Simulation summary

The (100) surface of In3P2Sb in Imm2 (8.6 Å film) was studied in r2SCAN+D3(BJ), where its E<sub>vac</sub> − E<sub>CBM</sub> equals 3.81 eV.